First-principles data

trigonal SnPt$_4$Se$_{10}$ (P$\bar{3}$m1), neutral $\mathrm{Pt_{i}}$, supercell of 45 atoms
functional: HSE06+D3(BJ)
remark: doubtful: the cells may differ in a second way, such as a distortion that only some of them made, so their differences needn't come from the stated change
DOS near E$_F$ (about ±0.4 eV): 0.120 states/eV per atom